First-principles data

SCAN gives a neutral Ga interstitial in Ga6As5Sb (Pmm2) (24-atom cell, from the pure elements) (remark: doubtful: it includes the strain energy of another functional's geometry) an energy of formation of 2.52 eV. r2SCAN+rVV10 gives the (001) Ge1 In4 S3 surface (No. 59) (d_slab = 8.5 Å) a surface energy σ of 0.45 J/m^2.